Simulation summary

[PBEsol] Ge2 Hf1 Ta2 Ti1(1 0 0) surface in I4mm, No. 107, 5.7 Å film: surface formation energy = 2.5 J m⁻²
[r²SCAN+D3(BJ)-ATM] CaP4 in P21/c, (010) surface, 12.9 Å film: surface formation energy = 0.9 J m⁻²
[optPBE-vdW] titanium orthosilicate(0 1 0) surface in P21/c, No. 14, 8.8 Å film (remark: doubtful: it includes the strain energy of another functional's geometry): surface formation energy = 0.9 J m⁻²
[PBEsol] monoclinic HfO2 in P21/c, (100) surface, 5.0 Å film: surface formation energy = 1.6 J m⁻²
[r²SCAN+D3(BJ)-ATM] YRh2Zn2 in P4/mbm, (100) surface, 10.8 Å film: surface formation energy = 2.1 J m⁻²
[r²SCAN+SOC] Ba1 In2 Ir1 Pd1(1 0 0) surface in P4/nmm, No. 129, 4.7 Å film (remark: doubtful: it includes the strain energy of another functional's geometry): surface formation energy = 0.7 J m⁻²
[HSE12s] Au3In2Bi2 in C2/m, (001) surface, 11.5 Å film (remark: doubtful: it includes the strain energy of another functional's geometry): surface formation energy = 0.2 J m⁻²
[LDA] magnesium hafnate(10-11) surface in R-3, No. 148, 17.5 Å film (remark: doubtful: it includes the strain energy of another functional's geometry): surface formation energy = 1.7 J m⁻²
[r²SCAN] Ba1 Bi1 Cu1 Te3(0 1 0) surface in P21/m, No. 11, 8.8 Å film: surface formation energy = 0.3 J m⁻²
[PET-OMat-S (machine-learned potential)] Ge2 Ir1 Pt1(0 0 1) surface in P21/m, No. 11, 6.2 Å film: surface formation energy = 1.0 J m⁻²
[r²SCAN] Ca1 Ge1 Li2(1 1 0) surface in Fm-3m, No. 225, 6.9 Å film: surface formation energy = 0.9 J m⁻²
[r²SCAN] PuMn2Si2 in I4/mmm, (100) surface, 7.6 Å film (remark: doubtful: it includes the strain energy of another functional's geometry): surface formation energy = 1.9 J m⁻²